Computed values

With r2SCAN+rVV10, we obtain for BaIn3AlTe7 (Pc) a net magnetization of 0.00 μB/atom.
With r2SCAN+U, we obtain for W4O5(PO4)4 (P1) a net magnetization of 0.07 μB/atom.
With r2SCAN, we obtain for La11YRu36Si23C (Amm2) a net magnetization of 0.00 μB/atom.
Calculations on V2RuAu (P4/nmm) with r2SCAN yield a net magnetization of 0.00 μB/atom.
Calculations on Nb8SnC6As4 (P2/m) with r2SCAN yield a net magnetization of 0.00 μB/atom.
Calculations on Ti21W2O48 (Pmm2) with r2SCAN+U yield a net magnetization of 0.00 μB/atom.
Calculations on RhGaAl (F-43m) with r2SCAN yield a net magnetization of 0.00 μB/atom.
Calculations on Zr8V7Ge8 (P-4m2) with r2SCAN (remark: the magnetic order is undecided) yield a net magnetization of 0.00 μB/atom.
Calculations on Cr4C3 (C2/m) with PBEsol yield a net magnetization of 0.00 μB/atom.
With r2SCAN, we obtain for ScTaN2 (P63/mmc) a net magnetization of 0.00 μB/atom.
With r2SCAN, we obtain for HfCu4Si2 (P42/mnm) a net magnetization of 0.00 μB/atom.
Calculations on Y5N4F2 (P-3m1) with r2SCAN+rVV10 yield a net magnetization of 0.00 μB/atom.